When an O atom (neighbours Ga at 1.89 Å (which has 4 O), In at 2.05 Å (5 O), In at 2.09 Å (6 O); 3.39 Å from the defect) at interstitial H (charge -1; as H on metal; nearest metals Ga at 1.6 Å, Zn at 2.4 Å, Zn at 2.4 Å, Zn at 2.8 Å and In at 3.0 Å) in amorphous InGaZnO4 of low density (5.24 g/cm³) is calculated with LAK ΔSCF on r2SCAN geometries (remark: not checked against measurements; a learned potential made the glass; usually not the lowest form at this charge; without the cell's charged background, about 0.2 eV higher per unit of positive charge), the core-level O 1s binding-energy shift (relative to its element's mean in the defect-free film) is -0.51 eV.